ordered PtS$_{0.8}$Se$_{1.2}$ [P-3m1], V$_{\mathrm{S}}^{×}$ defect (site 2 of 2), 45-atom supercell by GFN1-xTB (tight binding) => calculated gap between the highest occupied and lowest unoccupied levels 0.000 eV
intermetallic Ti$_3$Mo (110) [Imma], 4.5 Å thick layer by optB88-vdW => density of states within about 0.2 eV of the Fermi energy 1.361 states/eV per atom
Zr$_5$Al$_3$N (zirconium aluminum nitride) [P6$_3$/mcm], C$_{\mathrm{N}}$ defect, 1/4 substitution by LDA (remark: doubtful: it includes the strain energy of another functional's geometry) => substitutional energy 2.9 eV
RbHS (11-20) [R3m], 7.7 Å thick layer by MVS => valence band maximum below the vacuum level 4.9 eV
intermetallic FeRhNi$_2$ (100) [I4/mmm], 5.3 Å thick layer by HSE06 => calculated bandgap energy 0.0 eV
Ge₃SSeTe [No. 8], (010) surface, 5.9 Å thick by PBEsol => mean nearest-neighbour distance 2.485 Å, film thickness t from the outermost nuclear positions 4.133 Å, shortest interatomic distance 2.224 Å
Ag₂HgSnTe₄ [No. 121], point defect Cd_Hg, 1 of 4 replaced by LDA (remark: doubtful: it includes the strain energy of another functional's geometry) => substitutional energy -0.4 eV
BaIrRhO$_6$ (barium iridium rhodium oxide) [P312] by vdW-DF-C09 => density of states within about 0.4 eV of the Fermi energy 0.636 states/eV per atom
MnCo2Ge [Fm-3m], Pt substituting for Ge, 1 in 8 by AM05 (remark: doubtful: it includes the strain energy of another functional's geometry) => substitutional energy 1.6 eV
K$_2$AuCoO$_4$ (potassium gold cobalt oxide) [Amm2], (010) face, 4.4 Å thick layer by HISS => E$_{vac}$ − E$_{CBM}$ 0.6 eV
Pd$_8$Al$_2$Sb (palladium aluminum antimonide) [C2/m], (110) face, 11.6 Å thick layer by SG4 => density of states within about 0.2 eV of the Fermi energy 0.416 states/eV per atom
intermetallic Fe$_2$Pt$_5$Ni$_3$ [C2/m] by EAM (force field) => Voigt–Reuss–Hill shear modulus 53.99 GPa, Hill-averaged Young's modulus 149.3 GPa, maximum zone-centre phonon frequency ω$_{max}$ of the modelled cell 241.8 cm-1, Poisson's ratio ν$_H$ in the Hill approximation 0.383, polycrystalline longitudinal sound velocity 4.145 km/s, polycrystalline transverse sound velocity 1.807 km/s
ordered SrPd$_2$Ge$_{1.5}$Si$_{0.5}$ [P-4m2], V$_{\mathrm{Sr}}^{×}$ defect, 30-atom supercell, elemental reference states by PBEsol => defect formation enthalpy ΔH$_f$ 3.8 eV
HfZr3NbN5 [I4mm] by r2SCAN => unit-cell parameter a 3.203 Å, lattice parameter c 22.84 Å
intermetallic Ni$_2$In$_3$ [P-3m1], Ta$_{\mathrm{In}}$ defect (6-fold site), 1/18 substitution by SCAN+rVV10 (remark: doubtful: it includes the strain energy of another functional's geometry) => substitutional energy 0.8 eV
Ga$_2$AsBi [I-42d] by PBEsol => C$_{33}$ 79.57 GPa, C$_{44}$ 37.59 GPa, Poisson's ratio ν$_H$ in the Hill approximation 0.267